| Compound | Case | Method | Remark | Result |
|---|---|---|---|---|
| the transition state of the gas-phase protolysis NbBr5 + HCl → NbBr4Cl + HBr | singlet path | ωB97X-D3(BJ) | - | d(H–Br) of the forming bond 1.65 Å; Mayer bond order of the forming H-Br bond 0.50 |
| the transition state of the gas-phase reaction MoO2Br2 + Si(OH)(CH3)(OSiH3)2 → MoO2(OSi(CH3)(OSiH3)2)Br + HBr | singlet path; second reactant: a molecular model of a silanol beside a methyl; surface modeled: a low-k organosilicate | ωB97X-D3(BJ) | - | d(H–Br) of the forming bond 1.56 Å; Mayer bond order of the forming H-Br bond 0.70 |
| exit-channel complex of the gas-phase WBr₅ + SiH₄ → W(SiH₃)Br₄ + HBr silylation | calculated as a doublet | ωB97X-D3(BJ) | - | separation of the hydrogen and bromine atoms between which the reaction forms a bond 1.43 Å; MBO of the H–Br bond that forms in the reaction 0.93 |
| gas-phase protolysis transition state [TiBr₄···CH₃CH(CH₃)OH]‡ leading to Ti(CH₃CH(CH₃)O)Br₃ + HBr | on the S = 0 spin surface | ωB97X-D3(BJ) | - | d(H–Br) of the forming bond 1.60 Å; Mayer bond order of the forming H-Br bond 0.64 |
| transition state of the gas-phase reaction MoO2Br2 + SiH(OSiH3)3 → MoO2(Si(OSiH3)3)Br + HBr | singlet path; second reactant: a molecular model of a hydride; surface modeled: silica | ωB97X-D3(BJ) | another of the model's groups binds in the highest saddle, which may lie too low | d(H–Br) of the forming bond 1.56 Å; Mayer bond order of the forming H-Br bond 0.58 |
| the reactant complex of the gas-phase protolysis TiBr4 + HN(CH3)2 → Ti(N(CH3)2)Br3 + HBr | singlet | ωB97X-D3(BJ) | - | separation of the hydrogen and bromine atoms between which the reaction forms a bond 2.99 Å; MBO of the H–Br bond that forms in the reaction 0.00 |
| the gas-phase protolysis MoO2Br2 + HN(CH3)2 → MoO2(N(CH3)2)Br + HBr | - | ωB97X-D3(BJ) | - | length of the new hydrogen–bromine bond in the second reaction product 1.42 Å; Mayer bond order of the new H-Br bond in the second product 0.99 |
| intermediate in the formation of Ta(NH₂NH)Br₄ and HBr from TaBr₅ and N₂H₄ by vapor-phase protonolysis | spin multiplicity 1, reacting bonds limited to the existing H-N and the new Ta-N | ωB97X-D3(BJ) | - | separation of the hydrogen and bromine atoms between which the reaction forms a bond 2.13 Å; MBO of the H–Br bond that forms in the reaction 0.28 |